Calculated properties

| Crystal | Theory | Remark | Thermochemical threshold energy at 0 K [eV] |
|---|---|---|---|
| dissociative electron attachment to gas-phase ZrF2Cl2 yielding F⁻ and ZrFCl2 | r2SCAN-D4//ωB97X-D3(BJ) | not checked against measurements | 3.30 |
| electron-attachment-induced fragmentation of vapor-phase MoBr5 into MoBr4⁻ and neutral Br | B2GP-PLYP-D3(BJ)//ωB97X-D3(BJ) | not checked against measurements | -1.11 |